- Zr6Ga2Al, (10-10) film, ≈13-Å-thick layer with the outermost Ga substituted by Si, indices in the ordered crystal's lattice basis: PBEsol density of states N(E) averaged over approximately EF ± 0.2 eV 1.254 states/eV per atom